| Compound | Space group | Functional | RPA bulk modulus [GPa] | lab value |
|---|---|---|---|---|
| TaNbN2 | P-6m2 | the RPA on the bulk modulus (on r2SCAN's orbitals) | 347 | - |
| rhombohedral Mo2Ta2C3 | R-3m | the RPA on the bulk modulus (on r2SCAN's orbitals) | 299 | - |
| orthorhombic TcZrBN | Cmcm | the RPA on the bulk modulus (on r2SCAN's orbitals) | 311 | - |
| rock-salt ScAs | Fm-3m | the RPA on the bulk modulus (on r2SCAN's orbitals) | 91 | - |
| cubic TaLaBa2O6 | Fm-3m | the RPA on the bulk modulus (on r2SCAN's orbitals) | 140 | - |
| Ca3LaHfTa3O14 | R-3m | the RPA on the bulk modulus (on r2SCAN's orbitals) | 164 | - |
| zinc-blende aluminum nitride | - | the RPA on the bulk modulus (on r2SCAN's orbitals) | 207 | AlN (wurtzite, P63mc): bulk modulus 210 GPa (derived from measured elastic constants) |
| Cu4AgZn4Ga | P4/m | the RPA on the bulk modulus (on r2SCAN's orbitals) | 121 | - |